Calculated properties

PET-OMat-S (machine-learned potential) gives intermetallic HfAu2Cu (space group P4/mmm) (remark: without LO-TO splitting) an ω_max(Γ) of 156 cm-1.
HSEsol+SOC gives hafnium zirconium titanium nitride (Hf2ZrTi3N6) (space group C2/m) (under 9 GPa pressure) a computed E_gap of 0.00 eV.
r²SCAN gives magnesium zinc indium fluoride (MgZnIn2F6) (space group Fm-3m) (remark: without LO-TO splitting) an ω_max(Γ) of 464 cm-1.
r²SCAN gives Ta4AuC2As (space group P-6m2) a volume per atom of 14.5 Å³ per atom.